First-principles data

monoclinic NaAgBr4 (P2_1/c) was studied in r2SCAN+rVV10 shifted to the HSE06 gap, where its calculated onset above band gap equals 0.22 eV, its onset of direct absorption at 10 per μm equals 1.66 eV, its direct absorption at 589 nm equals 57 per μm and its efficiency of an ideal solar cell 0.5 μm thick by direct absorption equals 27.3 %.